[HSE06] ordered Hg0.5Cd0.5S in Pmn21, orthorhombic, (010) surface, outermost layer a half-occupied layer of HgS, subsurface HgS, from the bulk band edges: ionization potential = 6.31 eV
[HSE06] uranyl selenite in P21/m, monoclinic, (10-1) surface, outermost layer Se (out of O2Se), subsurface 2 O, 2 O (out of O2Se) and O, from the bulk band edges: ionization potential = 8.08 eV
[r2SCAN+rVV10] Ca3Bi2Te6 in R-3m, rhombohedral, (0001) surface, outermost layer Te, subsurface Bi, from the bulk band edges: ionization potential = 5.26 eV
[r²SCAN] Cd2SnSiP4 in I-4, tetragonal, (101) surface, outermost layer a half-occupied layer of P, subsurface Cd, P and Sn, from the bulk band edges: ionization potential = 5.01 eV
[r²SCAN] gamma-lithium tetrathiophosphate, (010) surface, outermost layer Li2S2, subsurface PS, from the bulk band edges: ionization potential = 6.29 eV
[r2SCAN+U+rVV10] C6H12N2NiO6 in P21, monoclinic, (100) surface, outermost layer H (out of CH2), subsurface a half-occupied layer of H, OH (out of COH), C (out of COH), a half-occupied layer of H, CH (out of CH2), C, H and N, from the bulk band edges: ionization potential = 5.45 eV
[r²SCAN] gamma-MnS in P63mc, (21-30) surface, ending in MnS over MnS, from the bulk band edges: ionization potential = 6.12 eV
[r²SCAN] magnesium chromate(VI) in C2/m, monoclinic, (110) surface, outermost layer O, subsurface O and Mg, from the bulk band edges: ionization potential = 7.30 eV
[HSE06] SrMo2O2(P2O7)2 in P21/c, monoclinic, (100) surface, outermost layer O, subsurface a half-occupied layer of O, O, Mo and P, from the bulk band edges: ionization potential = 8.74 eV
[r2SCAN+rVV10] ordered Sb2Se0.75S2.25 in P-1, triclinic, (01-1) surface, outermost layer 2 S, subsurface Se, from the bulk band edges: ionization potential = 6.00 eV
[r²SCAN] Sr4AgF10 in R-3m, (01-15) surface, ending in 5 F over Sr4Ag, from the bulk band edges: ionization potential = 6.23 eV
[HSE06] BiZn2VO6 in P-1, triclinic, (010) surface, outermost layer ZnO, subsurface O, from the bulk band edges: ionization potential = 7.30 eV
[r²SCAN] potassium amidosulfate in Pbcm, orthorhombic, (010) surface, outermost layer 2 O, subsurface 2 H, from the bulk band edges: ionization potential = 7.46 eV
[HSE06] Hf2Pd2InBi in I-42d, tetragonal, (101) surface, outermost layer Pd, subsurface HfBi, Pd and HfIn, from the bulk band edges: ionization potential = 4.10 eV
[r²SCAN] LaPtO3 in Pbcm, orthorhombic, (110) surface, outermost layer 2 O, subsurface La, from the bulk band edges: ionization potential = 4.15 eV
[r2SCAN+rVV10] Cs(C2HO4)(C2H2O4)·2H2O in P-1, triclinic, (10-1) surface, outermost layer a half-occupied layer of H, subsurface O, a half-occupied layer of H and Cs, from the bulk band edges: ionization potential = 5.75 eV
[HSE06] C11H10Cl2CuIN2S2 in P-1, triclinic, (100) surface, outermost layer Cl, subsurface H, from the bulk band edges: ionization potential = 5.56 eV
[HSE06] Na2BaMg(PO4)2 in P-3, trigonal, (10-10) surface, outermost layer a half-occupied layer of BaMg, subsurface O, from the bulk band edges: ionization potential = 5.86 eV
[HSE06] stannite Cu2MnSnSe4 in I-42m, (103) surface, ending in Cu over Se and Sn, from the bulk band edges: ionization potential = 5.56 eV
[HSE06] monoclinic monocalcium gallate, (100) surface, outermost layer O, subsurface Ca, from the bulk band edges: ionization potential = 7.80 eV
[HSE06] Sr3SiO in Pnma, orthorhombic, (100) surface, outermost layer 2 Sr, subsurface Si, from the bulk band edges: ionization potential = 1.75 eV
[r²SCAN] dicalcium diborate in P212121, orthorhombic, (100) surface, outermost layer CaO2 (out of Ca2BO4), subsurface B, a half-occupied layer of O, BO (out of Ca2BO4), Ca2O3 (out of Ca2BO4), B, a half-occupied layer of O, CaBO2 (out of Ca2BO4) and Ca2BO4, from the bulk band edges: ionization potential = 5.81 eV
[HSE06] NaLaTiO4 in P4/nmm, (001) surface, ending in Na over O, from the bulk band edges: ionization potential = 5.90 eV
[r²SCAN] dizinc titanate in Imma, orthorhombic, (001) surface, outermost layer Ti2O4, subsurface Zn, from the bulk band edges: ionization potential = 6.25 eV